Simulation summary

| crystal | system | functional | remark | result |
|---|---|---|---|---|
| *AlHF → *AlF + *H on NiAl(100) (Al-terminated) | - | RPBE//rev-vdW-DF2 | this method puts whole depositions too far uphill | reaction energy E<sub>rxn</sub>, non-interacting separate adsorbates -0.34 eV |
| the reaction O2* → 2 O* on Ir(111) precovered with 1.9 hfac per nm² | 1.61 nm² cell, hfac: hexafluoroacetylacetonate | optB88-vdW//rev-vdW-DF2 | not checked against measurements | reaction energy E<sub>rxn</sub>, non-interacting separate adsorbates -2.30 eV |
| Ge(111) capped by a monolayer of Br, one on each topmost Ge | etch step (*Ge)2GeBr2 + HF(g) → (*Ge)GeBr2F + *GeH (HF breaking the Ge-Ge back bond; once the site has reacted with 1 Br2), simulation cell with a 1.25 nm² cross-section parallel to the surface | HSE06-D3(BJ)//r²SCAN+rVV10 | not checked against measurements; an adsorbed atom starts beneath the surface; includes the strain of a crowded layer; its electronic state is in doubt; other bonds change too; the path was followed in a higher electronic state | product energy with respect to the separated reactants -0.85 eV |
| reaction Co(tmeda)Cl2* → Co(CH3N(CH3)CH2CHN(CH3)CH3)Cl2* + H* on Si-terminated CoSi2(111) | tmeda: tetramethylethylenediamine | r²SCAN+rVV10//rev-vdW-DF2 | this method puts whole depositions too far uphill; a bond is so stretched that an adsorbate may be little more than its pieces | reaction energy E<sub>rxn</sub>, non-interacting separate adsorbates 0.13 eV |
| non-crystalline GeS<sub>2</sub> | reaction S-S + HBr → S-Br + H-S of one molecule with one S-S bond, scissile homonuclear S–S bond of 2.05 Å, picked for low TS energy, attacked S bound to 1 S and 1 Ge, leaving S bound to 1 S and 1 Ge at an angle of 101° to the bond | r²SCAN+rVV10 | this method missed its lab check on reaction energies; a learned potential made the glass | ΔE<sub>rxn</sub> (vs. free molecule + empty glass, negative = favourable) -0.25 eV |
| CF<sub>3</sub>C(O)CHC(CF<sub>2</sub>)OH* → CF<sub>2</sub>C(O)CHC(CF<sub>3</sub>)O* + H* on η2-CuAl(001) (Al/Cu-terminated, axis convention b < c < a) | - | RPBE//rev-vdW-DF2 | not checked against measurements | reaction energy E<sub>rxn</sub>, non-interacting separate adsorbates -1.06 eV |
| the reaction BHBr2* → BBr2* + H* on W(110) | - | r²SCAN+rVV10//rev-vdW-DF2 | not checked against measurements | reaction energy E<sub>rxn</sub>, non-interacting separate adsorbates -0.17 eV |
| 2×1-reconstructed Si(001), otherwise H-terminated | reaction BH2* + H* → BH* + H2(g) (elimination from an adsorbed fragment; the group's H leaves with the other site's H) at neighbouring atoms of two dimers in one row (Si-BH2 and Si-H), cell cross-section 2.36 nm² parallel to the surface | HSE06-D3(BJ)//r²SCAN+rVV10 | not checked against measurements | overall reaction energy, products separated 1.19 eV |
| amorphous Si<sub>3</sub>N<sub>4</sub> with NH<sub>2</sub> and NH surface densities of 4.3 and 4.3 nm⁻² | etch step (*N)2SiF2 + HF(g) + NH3(g) → (*N)SiF3 + *NH + NH3(g) (HF breaking the Si-N back bond, with NH3 as the proton's relay; once the site has reacted with 1 HF), Si site, starting coordination 2 F (1.59, 1.60 Å) + 2 N (1.71, 1.73 Å), rupture of the 1.71 Å bond, lateral cell area 1.16 nm² | rev-vdW-DF2//r²SCAN+rVV10 | not checked against measurements; its edge-sharing tetrahedra may be unusually reactive; one patch of a glass that a learned potential made; one site of one small amorphous model; the surface is metastable, as it has a lower form | net energy change from isolated reactants to isolated products -0.77 eV; ΔE (separated reactants → adsorbed products) -1.05 eV |
| the reaction Ni(CH3C(O)CHC(CH2)O)(acac)* → Ni(acac)* + CH3C(O)CHC(CH2)O* on Al-terminated Ni2Al3(10-11) | acac: acetylacetonate | r²SCAN+rVV10//rev-vdW-DF2 | this method puts whole depositions too far uphill | reaction energy E<sub>rxn</sub>, non-interacting separate adsorbates -1.99 eV |
| CCCHCHCC* fragmentation step giving CHCHCC* + C2* on a Ti<sub>5</sub>Si<sub>3</sub>(0001) slab with an Si/Ti mixed termination | - | r²SCAN+rVV10//rev-vdW-DF2 | not checked against measurements; run without spin, with rev-vdW-DF2's change with spin added; the program warned about an electronic state; an adsorbed atom has sunk below the surface | reaction energy E<sub>rxn</sub>, non-interacting separate adsorbates -2.09 eV |
| reaction C2H6* → 2 CH3* on Al/Cu-terminated θ-CuAl2(101) | - | r²SCAN+rVV10//rev-vdW-DF2 | not checked against measurements | reaction energy E<sub>rxn</sub>, non-interacting separate adsorbates -0.26 eV |
| the reaction AlHI2* → AlHI* + I* on Al-terminated D023-ZrAl3(110) | - | RPBE//rev-vdW-DF2 | this method puts whole depositions too far uphill | reaction energy E<sub>rxn</sub>, non-interacting separate adsorbates 0.02 eV |
| CH<sub>3</sub>OH(ads) → CH<sub>2</sub>OH(ads) + H(ads) on Ru(10-15) with 1.2 nm⁻² of preadsorbed 2,3-dimethylbutadiene | 1.69 nm² cell, dmbd: 2,3-dimethylbutadiene | r²SCAN+rVV10//rev-vdW-DF2 | not checked against measurements | reaction energy E<sub>rxn</sub>, non-interacting separate adsorbates -0.62 eV |
| SiO<sub>2</sub>(101) (α-cristobalite, 4.9 single silanols/nm²) | reaction O-Si(OEt)3* + OH → O-Si(OEt)2(OCHMe)* + H2O (hydrogen abstraction by a radical; following O-H* + Si(OEt)4 → O-Si(OEt)3* + EtOH; the grafted Si is bonded to one O of the surface), calculated in a cell of 1.63 square nanometers | HSE06-D3(BJ)//r²SCAN+rVV10 | not checked against measurements | net energy change from isolated reactants to isolated products -0.90 eV; energy of the adsorbed products relative to the separated reactants, prior to desorption -1.57 eV; energy of desorption of the volatile reaction product 0.67 eV |
| the reaction CH3CHCH* → CH2CHCH* + H* on Rh(100) | - | r²SCAN+rVV10//rev-vdW-DF2 | not checked against measurements | reaction energy E<sub>rxn</sub>, non-interacting separate adsorbates -0.48 eV |
| N<sub>2</sub>O(ad) → N<sub>2</sub>(ad) + O(ad) on Cp/Mo(110) (Cp precoverage 2.3 × 10¹⁴ cm⁻²) | 1.75 nm² of surface per periodic cell | r²SCAN+rVV10//rev-vdW-DF2 | not checked against measurements; an adsorbed state may be short-lived; it may split as it lands | reaction energy E<sub>rxn</sub>, non-interacting separate adsorbates -3.24 eV |
| Si<sub>0.5</sub>Ge<sub>0.5</sub>(100)(2×1) with one F per dimer atom | etch step F2(g) → F (on a further Ge) + F (on the site's own Ge), with none of the surface's bonds parted, though Si-Ge is stretched to 2.9 Å (the first reaction of F2 near the Ge-Si dimer bond of (*Ge)2(*SiF)GeF), simulation cell with a 1.22 nm² cross-section parallel to the surface | rev-vdW-DF2//r²SCAN+rVV10 | not checked against measurements; a structure isn't fully relaxed; its electronic state is in doubt; one random arrangement of the alloy | product energy with respect to the separated reactants -4.26 eV |
| amorphous WO3 | reaction W-O + HCl → W-Cl + H-O of one molecule with one W-O bond, at one 1.69 Å bond picked as typical, with the attacked W bonded to 5 O, and the leaving O to 1 W | rev-vdW-DF2 on r²SCAN+rVV10 geometries | the same calculation in r2SCAN+rVV10 missed its lab check on reaction energies; a learned potential made the glass; its cells are open ones, with large voids; the search is unsure in glasses with a metal; the attacked bond doesn't fully break | ΔE<sub>rxn</sub> (vs. free molecule + empty glass, negative = favourable) -0.12 eV |
| elementary step PtI<sub>2</sub>* + * → PtI* + I* on Pt(111) | - | rev-vdW-DF2 | this method puts whole depositions too far uphill | reaction energy E<sub>rxn</sub>, non-interacting separate adsorbates 0.00 eV |
| pristine bixbyite In<sub>2</sub>O<sub>3</sub>(111) | etch step COF2(g) → COF (on 1 In and 1 O) + F (on 2 In), with the surface's In-O parted (COF2 breaking its C-F bond), computational cell spanning 1.78 nm² in the surface plane | r²SCAN+rVV10 | not checked against measurements | energy of reaction (infinitely separated reactants to product) -2.42 eV |
| otherwise clean AlSb(110) | reaction H2(g) + Cl* → H* + HCl(g) (exchange with a surface group; the molecule's H atom bonds to the surface group's Cl atom, and the rest of the molecule stays on the surface) at a surface Al atom, a neighbouring Sb bears H, 1.61 nm² cell | RPBE//r²SCAN+rVV10 | not checked against measurements | E(separated products) − E(separated reactants) 1.31 eV |
| non-crystalline Zn<sub>2</sub>SiO<sub>4</sub> | reaction Si-O + H2 → Si-H + H-O of one molecule with one Si-O bond, single site chosen for a low-energy product: bond length 1.65 Å, Si under attack bound to 4 O, departing O bound to 1 Si and 2 Zn with angles of 91° and 111° to that bond | r²SCAN+rVV10 | this method missed its lab check on reaction energies; a learned potential made the glass; other bonds change too; the search is unsure in glasses with a metal; reducing the cations instead may be far more favourable | ΔE<sub>rxn</sub> (vs. free molecule + empty glass, negative = favourable) 0.22 eV |
| reaction Ni(EtCp)2* + H* → Ni(EtCp)* + EtCpH* on Ni/Si-terminated NiSi(010) (axes b < a < c) | EtCpH: 1-ethylcyclopentadiene | rev-vdW-DF2 | this method puts whole depositions too far uphill | reaction energy E<sub>rxn</sub>, non-interacting separate adsorbates -2.61 eV |
| cyclo[CH(SiI)CHCHCHCH]* → (Cp)* + SiI* on the Si/Ti-terminated C54-TiSi<sub>2</sub>(131) surface (axes a < b < c) | - | optB88-vdW//rev-vdW-DF2 | not checked against measurements | reaction energy E<sub>rxn</sub>, non-interacting separate adsorbates -1.41 eV |
| reaction H2O* + O* → 2 OH* on Si-terminated TaSi2(10-12) precovered with 11.8 O per nm² | 1.53 nm² of surface per periodic cell | RPBE//rev-vdW-DF2 | not checked against measurements; the surface itself rearranges; the layer rearranges into a lower form than its reference; the layer has a lower arrangement that the search missed | reaction energy E<sub>rxn</sub>, non-interacting separate adsorbates -1.65 eV |
| the reaction MoH2Cp2* + H* → MoH2(Cp)* + CpH* on Si-terminated Mo5Si3(110) | - | optB88-vdW//rev-vdW-DF2 | this method puts whole depositions too far uphill | reaction energy E<sub>rxn</sub>, non-interacting separate adsorbates -1.65 eV |
| the reaction Al(CH3CH(CH2)CH3)3F* → Al(CH3CH(CH2)CH3)2F* + CH3CH(CH2)CH3* on Al/Ru-terminated RuAl(110) | - | RPBE//rev-vdW-DF2 | this method puts whole depositions too far uphill | reaction energy E<sub>rxn</sub>, non-interacting separate adsorbates -1.03 eV |
| CHC(ads) → CH(ads) + C(ads) on HfSi(210) with Si termination, indexed with axes b < c < a | - | RPBE//rev-vdW-DF2 | not checked against measurements; the surface itself rearranges | reaction energy E<sub>rxn</sub>, non-interacting separate adsorbates 0.42 eV |
| hybrid organosilica glass (SiCOH) with CH<sub>2</sub> substituted for one in four bridging oxygens (simulation cell Si<sub>32</sub>C<sub>16</sub>O<sub>48</sub>H<sub>32</sub>) | reaction Si-O + CH3OH → Si-OCH3 + H-O of one molecule with one Si-O bond, one representative site, d(Si–O) = 1.62 Å, ∠Si–O–Si = 128°, attacked Si bound to 4 O, leaving O to 2 Si | PBE0-D3(BJ) on r²SCAN+rVV10 geometries | the same calculation in r2SCAN+rVV10 missed its lab check on reaction energies; the glass is a bond-switching model | ΔE<sub>rxn</sub> (vs. free molecule + empty glass, negative = favourable) 1.19 eV |